Calculated properties

SiH₂N(C(CH₃)(NCH₃))(CH₃) on NiSi(010) with an Ni/Si-terminated surface, indexed with b < a < c was studied in rev-vdW-DF2, where its max. C-N bond length (adsorbate) equals 1.53 Å, its adsorbate C–C bond length equals 1.53 Å, its N–Si bond distance in the adsorbate equals 1.80 Å and its max. Si-H bond length (adsorbate) equals 1.61 Å.